Simulation summary

Calculations on the Ru_i defect in 4H-SiC (4H polytype, charge +1, spin 1/2, about Cs symmetry, nucleus: Si with 4 C at 1.88 Å, 3.76 Å from the atom with the most spin) with r²SCAN on HSE06 geometries (remark: the isotropic part lacks core polarization) yield an isotropic ²⁹Si hyperfine coupling a of -29.8 MHz and an axial ²⁹Si hyperfine coupling b (A∥ = a + 2b) of -2.18 MHz.